Simulation summary

In2GaAl2P5 (space group R3m) was studied in HSEsol, where its calculated energy band gap equals 1.85 eV.